Calculated properties

crystal; space group; system; theory; remark; result
6H-perovskite NaBa3Ru2O9; -; Ir_Ru, 1 out of 4; optB86b-vdW; "not the ground state; doubtful"; "total spin magnetic moment of the cell 0.437 Bohr magnetons; max. atomic spin moment m_s 0.156 Bohr magnetons"
tetragonal LiBr (lithium bromide); P42/mnm, No. 136; S_Br, 1 out of 16; PBEsol+SOC; -; "total spin magnetic moment of the cell 0.997 Bohr magnetons; max. atomic spin moment m_s 0.483 Bohr magnetons; magnitude of the largest atomic orbital magnetic moment 0.028 Bohr magnetons"
monoclinic In5As3S3; Pm, No. 6; neutral Va_In (next to 3 As and 1 S), 33-atom supercell; optB88-vdW; doubtful: the moment doesn't fit the electron count, so bands are partly filled on this k-mesh; "total spin magnetic moment of the cell 0.670 Bohr magnetons; max. atomic spin moment m_s 0.083 Bohr magnetons"
monoclinic ordered Ba0.5Sr0.25Ca0.25Te; P2/m, No. 10; Sb_Te (next to 3 Ba, 2 Ca and 1 Sr), 1 out of 16; vdW-DF-C09; -; "total spin magnetic moment of the cell 0.989 Bohr magnetons; max. atomic spin moment m_s 0.580 Bohr magnetons"
hexagonal Bi2Si3O9; P63/m, No. 176; Hg_Bi, 1 out of 4; GGA-PBEsol; doubtful; "total spin magnetic moment of the cell 0.434 Bohr magnetons; max. atomic spin moment m_s 0.054 Bohr magnetons"
trigonal In3NP2; P3m1, No. 156; neutral Va_In (next to 1 N), 24-atom supercell under +0.8% (0001) biaxial strain ({111} of the parent cubic lattice); r²SCAN; doubtful: the moment doesn't fit the electron count, so bands are partly filled on this k-mesh; "total spin magnetic moment of the cell 1.103 Bohr magnetons; max. atomic spin moment m_s 0.654 Bohr magnetons"
Co7Ga; Fm-3m; Ge substituting for Ga, 1 in 4; r2SCAN+rVV10; doubtful; total spin magnetic moment of the cell 47.05 Bohr magnetons
hexagonal YGaO3; P63cm, No. 185; C_Ga, 1 out of 6; r²SCAN; doubtful; "total spin magnetic moment of the cell 0.062 Bohr magnetons; max. atomic spin moment m_s 0.004 Bohr magnetons"
SrRuCoO6; P312; neutral F interstitial, 27-atom cell; r²SCAN; doubtful; "total spin magnetic moment of the cell 2 Bohr magnetons; max. atomic spin moment m_s 1.088 Bohr magnetons"
tetragonal Bi2O2Se; I4/mmm, No. 139; Ru_Bi, 3.85% Ru-doped; GGA-PBEsol; -; "total spin magnetic moment of the cell 5 Bohr magnetons; max. atomic spin moment m_s 2.996 Bohr magnetons"
tetragonal Ga7CoN8 (gallium cobalt nitride); P4/mmm, No. 123; far configuration; r2SCAN+rVV10; doubtful: the run may have ended in a false, metastable or unconverged electronic or spin state; "total spin magnetic moment of the cell 4.003 Bohr magnetons; max. atomic spin moment m_s 1.936 Bohr magnetons; pair binding energy (negative = bound) 1.098 eV"
α-SrTa2O6; -; In_Sr, 1 out of 4; GGA-PBEsol; doubtful: two programs disagree under PBEsol; "total spin magnetic moment of the cell 0.167 Bohr magnetons; max. atomic spin moment m_s 0.050 Bohr magnetons"
Rb2HfClBr5; I4mm; Te substituting for Br (5-fold site), 1 in 20; r2SCAN+rVV10; -; "total spin magnetic moment of the cell 1 Bohr magnetons; max. atomic spin moment m_s 0.539 Bohr magnetons"
FeGa; R-3m; Ru substituting for Fe (site 1 of 3), 1 in 13; r2SCAN+rVV10; doubtful; total spin magnetic moment of the cell 30.55 Bohr magnetons
wurtzite SiC; -; Au_Si, 2.78% Au-doped; MS-B86bl; doubtful: the moment doesn't fit the electron count, so bands are partly filled on this k-mesh; "total spin magnetic moment of the cell 1.221 Bohr magnetons; max. atomic spin moment m_s 0.242 Bohr magnetons"
tetragonal Ag2ZnCl4 (silver zinc chloride); I-4, No. 82; neutral Va_Cl, 35-atom supercell; GGA-PBEsol; -; "total spin magnetic moment of the cell 0.998 Bohr magnetons; max. atomic spin moment m_s 0.109 Bohr magnetons"